Simulation summary

Compound  System  Method  Remark  Result
hydroxylated monoclinic ZrO2(-111), with 4.5 bridging OH per nm²  C atom (bonded to 3 C and Ru; one of 2 alike) of intact adsorbed Ru(EtCp)2, coverage 0.75 per nm²  PBEsol ΔSCF on r2SCAN+rVV10 geometries  not checked against measurements  core-level C 1s binding-energy shift (relative to C bonded to 3 C and Ru in gaseous Ru(EtCp)2) -0.43 eV
bare GaN(10-10)  C atom (bonded to 3 H and In; C-In 2.24 Å; one of 2 alike) of intact adsorbed InMe3, coverage 1.01 per nm²  HSE06 ΔSCF on r2SCAN+rVV10 geometries  not checked against measurements; at best metastable, as a reacted form is lower  core-level C 1s binding-energy shift (relative to C bonded to 3 H and In in gaseous InMe3) -1.21 eV